First-principles data

We ran r2SCAN on Ru [P6$_{3}$/mmc] (stretched equally in all directions within (11-20), thickness unconstrained) (remark: past the first instability in r2SCAN) and found that its minimum acoustic tensor eigenvalue ρv² under 8% biaxial strain is 80.1 GPa and its minimum acoustic tensor eigenvalue ρv² under 12% biaxial strain is 19.6 GPa.